Calculations on a lone Cu adatom on the Ir-alloyed Co(0001) surface, with Ir in 25% of top-layer sites with RPBE (remark: the added element's arrangement is assumed) yield a minimum adatom–Co distance at the TS of the lowest-barrier hop of 2.39 angstrom, a height above the topmost atom of the clean surface at the saddle point of the lowest-barrier hop of 2.01 angstrom, a Bader charge at the transition state for the most favourable hop of 0.13 e and an unsigned Hirshfeld spin moment of the adatom in the transition state for the easiest hop of 0.08 Bohr magnetons.